| Formula | Space group | System | Functional | E_vac − E_VBM [eV] |
|---|---|---|---|---|
| ordered Mg0.5Zn0.5O | P3m1 | (11-20) surface plane, 8.2 Å thick | GGA-PBEsol | 5.8 |